First-principles data

Within HSE06 hybrid DFT, Rb3Ac3HfO8 in R-3m is found to have a calculated energy gap of 3.8 eV.

Ca2ZnGa2 in C2/m was studied in r2SCAN meta-GGA, where its calculated energy gap equals 0.0 eV.

Within HSE06 hybrid DFT, SrCoCmO4 in I4mm is found to have a calculated energy gap of 2.7 eV.

Within HSE06 hybrid DFT, LiFePuO6 in P42nm is found to have a calculated energy gap of 2.5 eV.